Computed values

K2ZrCl2I4 in C2/m by PBEsol => average volume per atom 35.9 Å3/atom
Cu2HgPbSSe3 in Cm, on the lattice of Cu2HgGeSSe3 by r²SCAN => lowest q = 0 optical phonon frequency ν_opt (minus sign if imaginary) 18.56 cm^-1